DFT results

At the hybrid DFT (HSE06) level, Ti3Co2Cu3 (space group P-62m) (remark: doubtful: it includes the strain energy of another functional's geometry) shows a formation enthalpy of -0.07 eV atom⁻¹. According to hybrid DFT (HSE06), La2GaAl2Ge (space group P-6m2) (remark: doubtful: it includes the strain energy of another functional's geometry) has a formation enthalpy of -0.78 eV atom⁻¹. At the DFT (PBEsol) level, Sr8BiSb2AsBr4 (space group Pm) shows a formation enthalpy of -1.52 eV atom⁻¹. At the DFT (PBEsol) level, Cs2PbSbH (space group P2_1/m) shows a formation enthalpy of -0.31 eV atom⁻¹. At the AM05 level, Mg2SbAsTe4Br2 (space group Cm) shows a formation enthalpy of -0.61 eV atom⁻¹. At the HSE06+D3(BJ) level, BiGaSnTe (space group R3m) (remark: doubtful: it includes the strain energy of another functional's geometry) shows a formation enthalpy of -0.10 eV atom⁻¹. According to optB86b-vdW, WFe2Ni (space group I-4m2) (remark: doubtful: it includes the strain energy of another functional's geometry) has a formation enthalpy of 0.00 eV atom⁻¹. According to MACE-MPA-0+D3(BJ) (machine-learned potential), M'-LuTaO4 (space group P2/c) has a formation enthalpy of -3.52 eV atom⁻¹.